{"formula": "TiBeAs", "sg": "I4/mmm, No. 139", "xc": "DFT-r2SCAN", "heat of formation [eV per atom]": -0.5}
{"formula": "InSBr", "sg": "P2_1/c, No. 14", "xc": "DFT-r2SCAN", "heat of formation [eV per atom]": -0.9}
{"formula": "Cd3P2", "sg": "P42/nmc", "xc": "r²SCAN+rVV10", "heat of formation [eV per atom]": -0.1}
{"formula": "Rb2PdF5", "sg": "P4/mmm", "xc": "DFT-r2SCAN", "heat of formation [eV per atom]": -2.4}